Calculated properties

r²SCAN and HSE06 predicts that Gd3CuSiS7 (No. 173) has a strongest infrared line of 255 cm-1, a strongest infrared line's intensity of 1331 km/mol, a total infrared intensity of 5130 km/mol and a highest polar longitudinal frequency of 572 cm-1. r²SCAN+rVV10 and r²SCAN gives TlHgAsS3 (No. 64) a strongest infrared line of 312 cm-1, a strongest infrared line's intensity of 298 km/mol, a total infrared intensity of 1795 km/mol and a highest polar longitudinal frequency of 383 cm-1. r²SCAN and HSE06 gives CrGeON (No. 26) a strongest infrared line of 682 cm-1, a strongest infrared line's intensity of 718 km/mol, a total infrared intensity of 2824 km/mol and a highest polar longitudinal frequency of 918 cm-1. r²SCAN+rVV10 and r²SCAN predicts that In2AlAsSe3 (Cm) has a strongest infrared line of 328 cm-1, a strongest infrared line's intensity of 311 km/mol, a total infrared intensity of 1633 km/mol and a highest polar longitudinal frequency of 429 cm-1. r²SCAN+U+rVV10 and HSE06 predicts that MnBr2·2H2O (No. 12) has a strongest infrared line of 3597 cm-1, a strongest infrared line's intensity of 3309 km/mol, a total infrared intensity of 6947 km/mol and a highest polar longitudinal frequency of 3653 cm-1. r²SCAN and HSE06 predicts that CaRuO4 (No. 2) has a strongest infrared line of 674 cm-1, a strongest infrared line's intensity of 977 km/mol, a total infrared intensity of 4363 km/mol and a highest polar longitudinal frequency of 863 cm-1. r²SCAN gives V4Co5As5 (No. 82) a strongest infrared line of 321 cm-1, a strongest infrared line's intensity of 2945 km/mol, a total infrared intensity of 11929 km/mol and a highest polar longitudinal frequency of 380 cm-1. r²SCAN+U and HSE06 predicts that Co2(TeO3)F2 (No. 62) has a strongest infrared line of 673 cm-1, a strongest infrared line's intensity of 694 km/mol, a total infrared intensity of 3444 km/mol and a highest polar longitudinal frequency of 775 cm-1. r²SCAN gives La3BiO7 (No. 63) a strongest infrared line of 217 cm-1, a strongest infrared line's intensity of 1510 km/mol, a total infrared intensity of 9638 km/mol and a highest polar longitudinal frequency of 614 cm-1. r²SCAN+U and HSE06 gives Ca2NiIrO6 (No. 14) a strongest infrared line of 589 cm-1, a strongest infrared line's intensity of 1717 km/mol, a total infrared intensity of 10251 km/mol and a highest polar longitudinal frequency of 735 cm-1. r²SCAN gives Ca2TiO(PO4)2 (Cc) a strongest infrared line of 913 cm-1, a strongest infrared line's intensity of 1319 km/mol, a total infrared intensity of 14238 km/mol and a highest polar longitudinal frequency of 1195 cm-1. r²SCAN and HSE06 predicts that Co2CrS4 (Imma) has a strongest infrared line of 383 cm-1, a strongest infrared line's intensity of 322 km/mol, a total infrared intensity of 1391 km/mol and a highest polar longitudinal frequency of 405 cm-1. r²SCAN+rVV10 and r²SCAN predicts that AuTeI (No. 14) has a strongest infrared line of 129 cm-1, a strongest infrared line's intensity of 73.2 km/mol, a total infrared intensity of 145 km/mol and a highest polar longitudinal frequency of 184 cm-1. r²SCAN+U and PBEsol+U predicts that La2CoMnO6 (P21/c) has a strongest infrared line of 417 cm-1, a strongest infrared line's intensity of 1236 km/mol, a total infrared intensity of 9630 km/mol and a highest polar longitudinal frequency of 636 cm-1. r²SCAN gives LiDyP4O12 (No. 15) a strongest infrared line of 1036 cm-1, a strongest infrared line's intensity of 2828 km/mol, a total infrared intensity of 13299 km/mol and a highest polar longitudinal frequency of 1338 cm-1. r²SCAN+rVV10 and r²SCAN gives BaSr2CaSe4 (P2/m) a strongest infrared line of 133 cm-1, a strongest infrared line's intensity of 322 km/mol, a total infrared intensity of 1780 km/mol and a highest polar longitudinal frequency of 219 cm-1. r²SCAN gives BaTiO3 (No. 11) a strongest infrared line of 397 cm-1, a strongest infrared line's intensity of 1430 km/mol, a total infrared intensity of 4088 km/mol and a highest polar longitudinal frequency of 866 cm-1. r²SCAN+rVV10 and r²SCAN gives Ba3Te2S (No. 164) a strongest infrared line of 145 cm-1, a strongest infrared line's intensity of 543 km/mol, a total infrared intensity of 1387 km/mol and a highest polar longitudinal frequency of 216 cm-1. r²SCAN gives Ta2NiRuSn2 (No. 122) a strongest infrared line of 237 cm-1, a strongest infrared line's intensity of 1661 km/mol, a total infrared intensity of 3068 km/mol and a highest polar longitudinal frequency of 277 cm-1. r²SCAN+U and HSE06 predicts that LaNiB3O7 (No. 67) has a strongest infrared line of 1169 cm-1, a strongest infrared line's intensity of 3281 km/mol, a total infrared intensity of 11013 km/mol and a highest polar longitudinal frequency of 1349 cm-1. r²SCAN predicts that HfZrGe2O8 (No. 119) has a strongest infrared line of 712 cm-1, a strongest infrared line's intensity of 4169 km/mol, a total infrared intensity of 10796 km/mol and a highest polar longitudinal frequency of 901 cm-1. r²SCAN predicts that Li2Ca2Si5O13 (P-1) has a strongest infrared line of 982 cm-1, a strongest infrared line's intensity of 1890 km/mol, a total infrared intensity of 15262 km/mol and a highest polar longitudinal frequency of 1234 cm-1. r²SCAN+U predicts that Ga2TiF8 (C2/m) has a strongest infrared line of 543 cm-1, a strongest infrared line's intensity of 1079 km/mol, a total infrared intensity of 5639 km/mol and a highest polar longitudinal frequency of 681 cm-1. PBEsol predicts that GdTaO4 (P2/c) has a strongest infrared line of 639 cm-1, a strongest infrared line's intensity of 1210 km/mol, a total infrared intensity of 6151 km/mol and a highest polar longitudinal frequency of 810 cm-1.